Calculated properties

r2SCAN+rVV10 predicts that C₁₀H₅F₃N₄S in P-1, No. 2 has a number of electrons in occupied 3p states per S atom of 3.8, a DOS-weighted average of E − E_VBM over occupied S 3p states of -2.57 eV, a number of electrons in occupied 2p states per F atom of 5.1 and a DOS-weighted average of E − E_VBM over occupied F 2p states of -6.73 eV.

DFT (r2SCAN) predicts that YAu₄Sn in P6/mmm, No. 191 has a number of electrons in occupied 4d states per Y atom of 2.2, an E_F-referenced center of mass of the occupied Y 4d partial DOS of -3.01 eV, a number of electrons in occupied 5d states per Au atom of 9.7, an E_F-referenced center of mass of the occupied Au 5d partial DOS of -4.48 eV, a number of electrons in occupied 5s states per Sn atom of 1.7 and an E_F-referenced center of mass of the occupied Sn 5s partial DOS of -7.08 eV.

DFT (r2SCAN) gives Ti₃Ta₂Mn₃ in Immm, No. 71 a number of electrons in occupied 3d states per Ti atom of 2.9, an E_F-referenced center of mass of the occupied Ti 3d partial DOS of -1.61 eV, a number of electrons in occupied 5d states per Ta atom of 4.2, an E_F-referenced center of mass of the occupied Ta 5d partial DOS of -2.00 eV, a number of electrons in occupied 3d states per Mn atom of 5.8 and an E_F-referenced center of mass of the occupied Mn 3d partial DOS of -2.14 eV.

r2SCAN+U gives Sr₂La₂MgMnO₈ in C2/m, No. 12 a number of electrons in occupied 2p states per O atom of 5.1 and a DOS-weighted average of E − E_VBM over occupied O 2p states of -1.91 eV.

DFT (r2SCAN) gives B2 TiTc a number of electrons in occupied 3d states per Ti atom of 2.9, an E_F-referenced center of mass of the occupied Ti 3d partial DOS of -1.77 eV, a number of electrons in occupied 4d states per Tc atom of 6.3 and an E_F-referenced center of mass of the occupied Tc 4d partial DOS of -1.97 eV.

r2SCAN+rVV10 gives PbFCl-type CaBrF a number of electrons in occupied 4p states per Br atom of 5.7, a DOS-weighted average of E − E_VBM over occupied Br 4p states of -0.97 eV, a number of electrons in occupied 2p states per F atom of 5.8 and a DOS-weighted average of E − E_VBM over occupied F 2p states of -3.89 eV.

DFT (r2SCAN) gives KNa₃Au₂As₂ in Pm, No. 6 a number of electrons in occupied 3p states per K atom of 6.0, a DOS-weighted average of E − E_VBM over occupied K 3p states of -14.30 eV, a number of electrons in occupied 5d states per Au atom of 9.7, a DOS-weighted average of E − E_VBM over occupied Au 5d states of -4.01 eV, a number of electrons in occupied 4s states per As atom of 1.8 and a DOS-weighted average of E − E_VBM over occupied As 4s states of -10.14 eV.

r2SCAN+rVV10 gives C₉H₈BrN₃O in P-1, No. 2 a number of electrons in occupied 2p states per N atom of 3.1, a DOS-weighted average of E − E_VBM over occupied N 2p states of -4.70 eV, a number of electrons in occupied 4p states per Br atom of 5.0 and a DOS-weighted average of E − E_VBM over occupied Br 4p states of -1.80 eV.

DFT (r2SCAN) predicts that Pd₅BiAs in P4/mmm, No. 123 has a number of electrons in occupied 4d states per Pd atom of 9.3, an E_F-referenced center of mass of the occupied Pd 4d partial DOS of -3.12 eV, a number of electrons in occupied 6s states per Bi atom of 1.7, an E_F-referenced center of mass of the occupied Bi 6s partial DOS of -11.35 eV, a number of electrons in occupied 6p states per Bi atom of 3.1 and an E_F-referenced center of mass of the occupied Bi 6p partial DOS of -4.24 eV.

DFT (r2SCAN) gives Na₂Al₂Si₃O₁₀·3H₂O in Cc, No. 9 a number of electrons in occupied 3p states per Al atom of 0.7, a DOS-weighted average of E − E_VBM over occupied Al 3p states of -3.44 eV, a number of electrons in occupied 1s states per H atom of 0.4, a DOS-weighted average of E − E_VBM over occupied H 1s states of -6.37 eV, a number of electrons in occupied 3p states per Si atom of 0.9 and a DOS-weighted average of E − E_VBM over occupied Si 3p states of -4.11 eV.

DFT (r2SCAN) predicts that Mg₃Al₁₁ in Immm, No. 71 has a number of electrons in occupied 3p states per Al atom of 2.3 and an E_F-referenced center of mass of the occupied Al 3p partial DOS of -3.82 eV.

r2SCAN+rVV10 gives C₆H₅ClN₂O₂ in P-1, No. 2 a number of electrons in occupied 2p states per N atom of 2.9, a DOS-weighted average of E − E_VBM over occupied N 2p states of -6.57 eV, a number of electrons in occupied 3p states per Cl atom of 5.0 and a DOS-weighted average of E − E_VBM over occupied Cl 3p states of -3.37 eV.

r2SCAN+rVV10 gives RbK₂In₃Br₆ in C2/m, No. 12 a number of electrons in occupied 4p states per Rb atom of 6.0, a DOS-weighted average of E − E_VBM over occupied Rb 4p states of -10.13 eV, a number of electrons in occupied 3p states per K atom of 6.0, a DOS-weighted average of E − E_VBM over occupied K 3p states of -12.86 eV, a number of electrons in occupied 5s states per In atom of 1.9 and a DOS-weighted average of E − E_VBM over occupied In 5s states of -2.24 eV.

DFT (r2SCAN) gives BaMg3Au in Pm-3m a number of electrons in occupied 5p states per Ba atom of 6.0, an E_F-referenced center of mass of the occupied Ba 5p partial DOS of -14.34 eV, a number of electrons in occupied 5d states per Au atom of 9.8 and an E_F-referenced center of mass of the occupied Au 5d partial DOS of -5.29 eV.

DFT (r2SCAN) predicts that CsNa₂SbO₄ in I-42m, No. 121 has a number of electrons in occupied 5p states per Cs atom of 5.9, a DOS-weighted average of E − E_VBM over occupied Cs 5p states of -6.00 eV, a number of electrons in occupied 5s states per Sb atom of 0.7, a DOS-weighted average of E − E_VBM over occupied Sb 5s states of -6.27 eV, a number of electrons in occupied 5p states per Sb atom of 1.2 and a DOS-weighted average of E − E_VBM over occupied Sb 5p states of -2.83 eV.

DFT (r2SCAN) predicts that ErBi2O4I in P4/mmm has a number of electrons in occupied 5d states per Er atom of 1.1, a DOS-weighted average of E − E_VBM over occupied Er 5d states of -3.45 eV, a number of electrons in occupied 6s states per Bi atom of 1.7, a DOS-weighted average of E − E_VBM over occupied Bi 6s states of -8.70 eV, a number of electrons in occupied 6p states per Bi atom of 1.5 and a DOS-weighted average of E − E_VBM over occupied Bi 6p states of -3.81 eV.